Compound	Space group	Functional	Average distance from the Cu site to its 14 nearest neighbors [Å]
monoclinic Ru$_3$Cu$_2$Al$_5$	P2/m	DFT (r2SCAN)	2.755